Calculated properties

Pd4Ni12B(1 1 1) slab (No. 229) | r2SCAN (remark: on the B side of (111), with the saddle 0.32 eV below the gas) | energy barrier for dissociating gaseous H2O on the surface (r²SCAN) 0.00 eV
Hf4Sc3N8(0001) slab (No. 166) | r2SCAN (remark: on (0001), O next to Hf, H to Hf and N) | energy barrier for dissociating gaseous H2O on the surface (r²SCAN) 0.04 eV | kinetic barrier to dissociation of surface-bound H2O with the r2SCAN meta-GGA 0.46 eV | TS energy for H2O bond scission calculated with the r2SCAN meta-GGA 0.04 eV